Simulation summary

r2SCAN+rVV10 gives stannite Ag2ZnSnTe4 an absorptance averaged over the solar spectrum in the opaque limit of 70 %, a daylight transmission at 10 nm thickness of 59 %, a width of the hyperbolic frequency range of 0.00 eV and an absorptive part ε_2 of the interband dielectric function averaged from 800 to 2500 nm of 4.7. r2SCAN meta-GGA predicts that Sr4PdPt3 (Pmm2) has an absorptance averaged over the solar spectrum in the opaque limit of 54 %, a daylight transmission at 10 nm thickness of 36 %, a width of the hyperbolic frequency range of 0.00 eV and an absorptive part ε_2 of the interband dielectric function averaged from 800 to 2500 nm of 22. r2SCAN meta-GGA gives Mn4ZnSiC2 (P-6m2) an absorptance averaged over the solar spectrum in the opaque limit of 44 %, a daylight transmission at 10 nm thickness of 19 %, a width of the hyperbolic frequency range of 0.00 eV and an absorptive part ε_2 of the interband dielectric function averaged from 800 to 2500 nm of 49. r2SCAN meta-GGA gives TiMoSb4 (Cm) an absorptance averaged over the solar spectrum in the opaque limit of 48 %, a daylight transmission at 10 nm thickness of 18 %, a width of the hyperbolic frequency range of 0.00 eV and an absorptive part ε_2 of the interband dielectric function averaged from 800 to 2500 nm of 21.